First-principles data

1. SrNi2In3 in P6/mmm, #191: PET-OMat-S (machine-learned potential) lowest ω_opt(Γ) (< 0 if imaginary) 50.99 cm⁻¹
2. Ga2AlSbAs2 in Cm: PET-OMat-S (machine-learned potential) lowest ω_opt(Γ) (< 0 if imaginary) 64.23 cm⁻¹, orientation-averaged phonon thermal conductivity at room temperature 18.64 W/m·K, κ_l,avg (300 K, no isotope scattering) 18.93 W/m·K